Simulation summary

Within RPBE, tetragonal Ga₄ZnNi (110) [I4/mcm, no. 140] (remark: relaxed again to a volume 8% larger than its try's) is found to have an adsorption energy of N by RPBE of 0.82 eV.
hexagonal Ru₃CeB₂ [P6/mmm, no. 191] was studied in RPBE, where its adsorption energy of N by RPBE equals -1.06 eV.
Within RPBE, CrB-type YGe (010) is found to have an adsorption energy of N by RPBE of -0.28 eV.
Within RPBE, cubic InZr₃N (100) [Pm3̄m, no. 221] is found to have an adsorption energy of N by RPBE of -3.46 eV.
Within RPBE, orthorhombic BeFe₅ (010) [Cmmm, no. 65] is found to have an adsorption energy of N by RPBE of -1.66 eV.
tetragonal Ga₂ZrMg (111) [P4/mmm, no. 123] was studied in RPBE, where its adsorption energy of N by RPBE equals -0.82 eV.
Within RPBE, the (100) surface of rock-salt ScSb [Fm-3m] is found to have an adsorption energy of N by RPBE of 0.69 eV.
tetragonal TiSc₄N₅ [I4/mmm, no. 139] was studied in RPBE, where its adsorption energy of N by RPBE equals 0.98 eV.
hexagonal Au₃La (101̄0) [P6₃/mmc, no. 194] was studied in RPBE, where its adsorption energy of N by RPBE equals 1.00 eV.
Within RPBE, rhombohedral Zr₄CN₃ (011̄8) [R3̄m, no. 166] is found to have an adsorption energy of N by RPBE of -0.11 eV.
The (-111) surface of Ni7RhSi8 [P-1] was studied in RPBE, where its adsorption energy of N by RPBE equals -0.07 eV.
Within RPBE, cubic SnHfCu₂ (110) [Fm3̄m, no. 225] is found to have an adsorption energy of N by RPBE of -1.71 eV.